r2SCAN meta-GGA run on BiLa2N (P21/m, No. 11), NSP calculation finished: density = 7.46 g/cm³, cohesive energy = 5.23 eV/atom
r2SCAN meta-GGA run on Hf5Ga3 (P63/mcm), (0001) surface finished: surface energy = 1.94 J/m²
r2SCAN meta-GGA run on Ca3PdCu (R3) finished: calculated band gap = 0.00 eV
RPBE run on (100) Al4Mg8Sr surface (I4/mmm, No. 139) finished: adsorption energy of H by RPBE = -0.22 eV
r2SCAN meta-GGA run on L12 La3In (Pm-3m) finished: density = 6.73 g/cm³, energy above competing phases = 6 meV/atom, cohesive energy = 3.93 eV/atom, states at Fermi level = 1.19 per eV per atom
r2SCAN meta-GGA run on V5Ge3 (I4/mcm, No. 140) finished: density = 7.08 g/cm³, energy above competing phases = -34 meV/atom, cohesive energy = 4.80 eV/atom, states at Fermi level = 0.34 per eV per atom
r2SCAN meta-GGA run on CuPS (Pnma) finished: shear modulus = 44 GPa, Young's modulus = 112 GPa
HSE06 hybrid DFT run on ZnO (F-43m) finished: net magnetic moment = 0.00 μB per atom [expt.: ZnO (P63mc): saturation moment per atom 0.0045 μB (298 K, defect-induced, 480 nm sputtered oxygen-tuned film; thicker films diamagnetic, SQUID magnetometry)]